Simulation summary

[r²SCAN] Si-I, Zr interstitial (Zr(i)), in its lowest form at each charge (remark: the spin is unsure): Ω_rel at q = 0 = 13.5 Å^3, formation energy sensitivity to equibiaxial tensile strain in the (001) plane for the defect with charge 0, ∂E_form/∂ε = -103 meV/%, dE_f/dε for uniaxial stress ∥ [110] (ε > 0 in tension, q = 0, min. over orientations) = -50 meV/%, strain derivative of the defect formation energy for uniaxial stress along [110] (tensile strain positive), charge state 0, maximum over defect orientations = -47 meV/%
[PBEsol] monoclinic HfO2 (P2_1/c, #14), vacancy-F pair (VO–FO), in the lowest form on its migration path (remark: a rival form or path lies close; not checked against measurements): relaxation volume of the defect with charge +1, electron chemical potential at the VBM = -2.9 Å^3, V_rel (q = +1, EF = CBM) = -1.4 Å^3
[r²SCAN] θ-Al2O3, Hf substitutional on Al (HfAl), in its lowest form at each charge (remark: not checked against measurements): relaxation volume of the defect with charge +1, electron chemical potential at the VBM = 10.8 Å^3, V_rel (q = +1, EF = CBM) = 18.0 Å^3, formation energy shift per percent of tensile biaxial (001) strain, q = +1, at EF = EV = -221 meV/%, strain coefficient of the formation energy for uniaxial stress along [100], tension positive, charge state q = +1, EF = VBM = -49 meV/%
[HSE06] 4H-SiC (P63mc), interstitial Co, in the lowest form on its migration path (remark: not checked against measurements): relaxation volume of the defect with charge +1, electron chemical potential at the VBM = 7.9 Å^3, V_rel (q = +1, EF = CBM) = 8.3 Å^3